First-principles data

## AsPS3 (#7)
rVV10 results
average volume per atom: 23.5 A^3/atom

## AlInCu2Ag2Ti2 (#115)
r2SCAN+rVV10 results
average volume per atom: 15.5 A^3/atom